Calculated properties

CdGa4P4S in R3m was studied in r²SCAN, where its electrons per atom (filled shells, Cd 4d) equals 10, its band centre from the valence band top (filled shells, Cd 4d) equals -8.37 eV, its electrons per atom (filled shells, Ga 4s) equals 1.0, its band centre from the valence band top (filled shells, Ga 4s) equals -7.17 eV, its electrons per atom (filled shells, Ga 4p) equals 1.8 and its electrons per atom (filled shells, P 3p) equals 3.8.